Computed values

Within PBEsol, Mo2WTaC4 (P3m1, #156) (at 1.5 gigapascals) is found to have a density of states within about 0.2 eV of the Fermi level of 0.341 states/eV per atom.
Ga8CoLa2 (P4/mmm, #123) (+2% [100] uniaxial strain, lateral dimensions fixed) was studied in LDA, where its density of states within about 0.4 eV of the Fermi level equals 0.444 states/eV per atom.